First-principles data

1. delafossite copper aluminum dioxide [R-3m]: r2SCAN+rVV10 shear modulus 89 GPa, Young's modulus 231 GPa
2. Ac6Zn4O13 [Cm]: r2SCAN+U shear modulus 49 GPa, Young's modulus 127 GPa
3. AlTi9N12 [C2/m]: r²SCAN shear modulus 177 GPa, Young's modulus 428 GPa
4. BaZnSe2 [Pnma]: r2SCAN+rVV10 shear modulus 23 GPa, Young's modulus 59 GPa
5. Li2Ni23O24 [P2/m]: r2SCAN+U shear modulus 95 GPa, Young's modulus 246 GPa
6. HoPt3 [Pm-3m]: r²SCAN shear modulus 80 GPa, Young's modulus 212 GPa
7. Pd6B [C2/c]: r²SCAN shear modulus 42 GPa, Young's modulus 116 GPa
8. LiTa2B6 [P6/mmm]: r²SCAN shear modulus 239 GPa, Young's modulus 548 GPa